First-principles data

With DFT-r2SCAN, we obtain for Ag₂Ca₃Sr₄ in C2/m, #12 a total magnetic moment per atom of 0.00 μB/atom.